Calculated properties

With ωB97X-D3(BJ), we obtain for the reactant complex (RC) for the ligand-exchange reaction TiH2I2 + BH3 → TiH3I + BH2I in the gas phase (S = 0) a Mayer bond order of the additional H–B bond between the two reactants of 0.68 and a Hirshfeld partial charge summed over the first reactant's atoms of 0.09 e.